Calculated properties

Formula & Space group & System & Method & Remark & Result \\
\hline
PbSe₂ & Fd3̄m & - & r²SCAN & - & density 6.814 g cm⁻³; average distance from each atom to its closest neighbor 2.829 Å; lattice constant a 11.25 Å; mean bond length at the Se site for 3-fold coordination 2.829 Å \\
Rh₃Ir & Pm3̄m & +1.5% axial strain in the [001] direction & optB88-vdW & - & DOS near E_F (about ±0.2 eV) 1.365 states/eV per atom; Fermi velocity averaged over the Fermi surface 4.818 10⁵ m/s; E_strain 3.215 meV atom⁻¹; uniaxial stress (+ tensile, − compressive) 4.854 GPa \\
Hf2N2O & I4/mmm & - & r²SCAN & - & volume 17.1 Å3/atom \\
Tl2PbGeBr6 & R3 & - & SevenNet-l3i5 (machine-learned potential) & without LO-TO splitting & ω_max(Γ) 187 cm-1 \\
HfV₃N₄ & I4/mmm & - & PBEsol & - & E_form -1.27 eV/atom \\
In₄AlAs₅ & I4̄m2 & - & PBEsol & - & volume 27.0 Å3/atom \\
BaAl₂O₄ & C2 & - & PBEsol & - & mean bond length at the Ba site for 5-fold coordination 2.853 Å \\
YZrAs₂ & R3̄m & - & RPA@r2SCAN & - & E_form -1.46 eV/atom \\